Computed values

Formula & Space group & Case & Method & Remark & Result \\
\hline
S_P-doped InAlP2 (P-4m2) at 6.25% site fraction, 1.4×10²¹ S/cm³ & - & ordered alloy phase, periodic dopants in the neutral charge state, undoped r2SCAN lattice vectors, spin-orbit effects omitted & LAK on r2SCAN geometries & the same calculation in HSE06 missed its lab check; the Fermi level is uncertain; the sampled k-points may miss some valleys & Fermi level position with respect to the valence band edge (EF − Ev) 2.704 eV \\
HCl-treated TiO2 anatase (001) (bare before treatment, 10.9 HCl/nm² adsorbed) & - & periodic surface cell, 1.28 nm² in area & r2SCAN+rVV10 & a rebuilt layer, which a real surface needn't reach; the starting surface has a lower form & mean atoms-in-molecules (AIM) charge by Bader partitioning for added Cl with Ti coordination number 1 -0.56 e; mean bonded Cl-Ti interatomic distance, added Cl attached to 1 Ti 2.300 Å \\
monoclinic hafnia & - & In-Li pair (In_Hf–Li_i), charge -1, spin 1/2, about C1 symmetry, nucleus: O with 4 Hf at 2.12 to 2.28 Å, 2.14 Å from the atom with the most spin & r2SCAN on HSE06 geometries & this charge is never the stable one & CQ(¹⁷O) -0.50 MHz; Voronoi spin population of the atom 0.081 electrons \\
OH/H-terminated Si0.5Ge0.5(100) (OH on dimer Si, H on dimer Ge, on alternate sides of the row) & - & etch step (*Ge)(*GeH)(*Si)Si(OH) + HF(g) + HF(g) → (*Ge)(*GeH)(*Si)SiF + HF(g) + H2O(g) (HF replacing OH, with a second HF as the proton's relay), initial bond lengths at one Si site: Si–O 1.66 Å, Si–Si 2.37 Å, Si–Ge 2.39 and 2.46 Å, cell area 1.22 nm² & r2SCAN+rVV10 & one random arrangement of the alloy & Si-F separation at the saddle point (bond formed in the reaction) 2.15 Å; F-H separation at the saddle point (bond formed in the reaction) 1.11 Å; O-H separation at the saddle point (bond formed in the reaction) 1.05 Å; F-H distance at the transition state, a bond that the reaction breaks, shorter of two 1.17 Å; r‡(F-H), longer of two cleaved bonds 1.41 Å; Si-O separation at the saddle point (bond broken in the reaction) 1.84 Å \\
Rh & Fm-3m & cleavage through a sheet of Y on Rh sites in the (111) plane, 4.0 Y per nm² or 1 per 4 primitive cells of the plane, neutral cell, cut between atomic planes 2.19 Å apart, with Y on the relaxed surface after cleaving & r2SCAN & r2SCAN probably overstates the clean faces' magnetism & vacuum work function (of the face with Y) 3.41 eV \\
α-cristobalite SiO2(101) with 4.9 single silanols per nm² & - & O atom (in CH3AlClO3; bonded to O and C; accepting an H bond from O) of the adsorbed product of the step O-AlMeCl* + O3 → O-AlCl(CH2-OOOH)* (earlier: AlMe2Cl monomer binds at O-H and loses Me as CH4), coverage 0.61 per nm² & r2SCAN on r2SCAN+rVV10 geometries & the product may have lower forms & Bader atomic charge q(O) in the electronic ground state -0.54 e; Bader charge on core-ionised O, counting the hole's positive charge -0.30 e; increase in the adsorbate's Bader electron population with the core hole (an overestimate of the charge transfer) 0.12 \\
hydroxylated m-ZrO2(-111) at a bridging OH coverage of 4.5 nm⁻² & - & surface O atom (bonded to 3 Zr, and to Zr of the adsorbate; 0.9 Å below the adsorbate-free surface's top heavy atom) beside the adsorbed product of the step O-H* + O-Zr(C5H5)(NMe2)2* → (O)2Zr(C5H5)(NMe2)* + HNMe2 (earlier: ZrCp(NMe2)3 binds at O-H and loses NMe2 as HNMe2), coverage = 0.75/nm2 & r2SCAN on r2SCAN+rVV10 geometries & the product may have lower forms & Bader atomic charge q(O) in the electronic ground state -1.36 e; Bader charge on core-ionised O, counting the hole's positive charge -0.84 e \\
amorphous In-Ga-O with In:Ga = 1:2 & - & O atom (bonded to 1 In and 3 Ga; 3.07 Å from the defect) at an O vacancy (charge 0; the missing O was bonded to 3 Ga; nearest metals Ga at 1.5 Å, Ga at 1.5 Å, Ga at 2.4 Å, Ga at 3.0 Å and Ga at 3.0 Å) & HSE06 on r2SCAN geometries & such values missed their lab check; a learned potential made the glass & ¹⁷O C_Q 3.20 MHz \\
amorphous Ga-Zn-O with Ga:Zn = 1:1 & - & Ga atom (with a share of the trapped electrons; neighbours O at 1.88, 1.91 and 2.00 Å; nearest metal Zn at 2.38 Å; 1.34 Å from the defect) at an O vacancy with one H 4.0 Å away (charge -1; as H on metal; the missing O was bonded to 2 Ga and 2 Zn; the metals nearest to the vacant site are Ga at 1.3 Å, Zn at 1.8 Å, Zn at 2.1 Å, Zn at 3.2 Å and Zn at 3.4 Å) & r2SCAN ΔSCF & not checked against measurements; a learned potential made the glass; metals trap two of the electrons; without the cell's charged background, about 0.2 eV higher per unit of positive charge & Ga 2p core-level binding energy shift relative to the Ga average in the defect-free film -0.95 eV \\
Sc-substituted polar orthorhombic HfO2 with Sc on 6.25% of cation sites and 1.56% of the O sites vacant to compensate it & - & (001) epitaxial film, biaxial strain of -1%, alloy modelled by one Hf30Sc2O63 SQS, spatially uniform switching where the spacer layers turn polar and the polar layers turn into spacers & r2SCAN+rVV10 & not checked against measurements & ferroelectric switching barrier 72.3 meV per formula unit; energy of the switched state relative to the initial state, with the dopant sites unchanged 14.7 meV per formula unit; spontaneous polarization Ps (half the switched charge along c) 53.2 μC/cm2 \\
short-circuited Ti(0001)/wurtzite ZnO(0001)/Ti(0001) capacitor & - & 8 cation planes thick, hcp Ti strained to fit the film, single domain, at the interface that the polarization points away from & r2SCAN+rVV10 & not checked against measurements; an electrode reconstructed; an interface reacted & out-of-plane separation Δz between the film's outermost cations and the electrode's terminating plane 2.77 Å; Δz_buckling (first electrode layer) 1.25 Å; σ_Bader (electrode half next to the interface) 16.54 e/nm²; average atoms-in-molecules (AIM) charge q(O) of the film's outermost oxygen -1.36 e; maximum height of the film's O atoms above its outermost cation plane 4.06 Å \\
interstitial V in amorphous Ta2N & - & relaxation started from the biggest holes in the network, averaged over sites & RPBE on r2SCAN geometries & not checked against measurements; a learned potential made the glass; the glass settled further at some sites & solution energy relative to bulk V -0.24 eV \\